Simulation summary

Q: What does PBEsol give for a neutral C interstitial in RhB in P63/mmc (32-atom cell)?
A: The density of states within about 0.4 eV of the Fermi level is 0.214 states/eV per atom.

Q: What does PBEsol give for neutral C(i) in Zr4CN3 in Pm-3m (32 atoms/cell)?
A: The density of states within about 0.4 eV of the Fermi level is 0.265 states/eV per atom.

Q: What does PBEsol give for WMo3N4 in P-3m1?
A: The density of states within about 0.4 eV of the Fermi level is 0.394 states/eV per atom.

Q: What does PBE give for neutral V(B) in manganese diboride in P6/mmm (24 atoms/cell) (remark: not the ground state)?
A: The density of states within about 0.4 eV of the Fermi level is 0.400 states/eV per atom, the spin polarisation near the Fermi level is -1.98 %, the net spin moment of the cell is 14.14 μB and the largest spin moment on one atom is 1.837 μB.